First-principles data

monoclinic ordered Zr0.5Ti0.5O2 (P21, monoclinic) was studied in r2SCAN, where its shortest interatomic contact equals 1.836 Å.
a tetragonal Hf5Fe4Zn(110) slab (P4/mmm, tetragonal) (8.8 Å film) was studied in HSE06, where its work function Φ equals 4.40 eV.